Computed values

Q: What does r2SCAN+rVV10 give for antiperovskite CInMn3?
A: The magnetization M is 2.0 μB per atom.

Q: What does PET-MAD-S 1.6 (machine-learned potential) give for Ba2F12GePb in No. 12 (-3% uniaxial strain along [010])?
A: The strain-induced change in total energy is 2.572 meV per atom and the uniaxial normal stress (compression negative) is -1.819 GPa.

Task: estimate the DFT-PBEsol result for W3Ti intermetallic in No. 166 (on the lattice of W3Mo) (remark: doubtful).
Answer: orientationally averaged unscreened plasma frequency 6.624 eV and ħω_p,c 6.968 eV

Q: What does PW91 give for LuCeSn6 in P4/mmm?
A: The density of states within about 0.2 eV of the Fermi energy is 1.046 states/eV per atom, the degree of spin polarisation around EF is 36.80 % and the max. atomic spin moment ms is 0.686 Bohr magnetons.

Task: estimate the DFT-PBE result for hafnium zirconium nitride (HfZr4N5) in No. 12 (on the lattice of HfTi4N5).
Answer: density of states within about 0.2 eV of the Fermi energy 0.260 states/eV per atom

Task: estimate the DFT-PBE result for titanium ruthenium aluminum carbide (Ti5RuAlC3) in No. 160.
Answer: formation energy per atom -0.7 eV atom⁻¹

Task: estimate the PET-OMat-S (machine-learned potential) result for Zr4PtZn intermetallic in No. 12.
Answer: Voigt–Reuss–Hill shear modulus 40.76 GPa and VRH-averaged elastic modulus E 109.0 GPa

Q: What does DFT-PBEsol give for indium gallium aluminum antimonide (In3GaAl2Sb6) in No. 8 (+2.4% uniaxial strain along [100], other dimensions held)?
A: The mean nearest-neighbour distance is 2.727 angstrom, the minimum first-shell coordination distance d_min of In is 2.797 angstrom and the longest center-to-vertex distance in the In coordination polyhedron is 2.861 angstrom.

Task: estimate the DFT-PBEsol result for SiSn in No. 40.
Answer: mean atomic volume 27 Å^3/atom

Task: estimate the HSE03 result for MoSSe in P3m1.
Answer: calculated min. direct gap 1.050 eV

Task: estimate the DFT-PBEsol result for Ge2Pb3Se5 in No. 166 (at 1 GPa).
Answer: ΔV/V0 -1.647 %

Task: estimate the MACE-MPA-0 (machine-learned potential) result for GaAlBi2 intermetallic in No. 26.
Answer: Voigt–Reuss–Hill shear modulus 17.06 GPa, VRH-averaged elastic modulus E 45.37 GPa, Poisson's ratio (Voigt–Reuss–Hill average) 0.330, polycrystalline longitudinal sound velocity 3.221 km s⁻¹, polycrystalline transverse sound velocity 1.625 km s⁻¹ and Debye temperature (elastic) 169.0 K